{"compound": "AgReO4", "space_group": "I41/a", "system": "(001) surface, 5.8 Å film", "method": "DFT (r2SCAN)", "ionization potential [eV]": 7.37}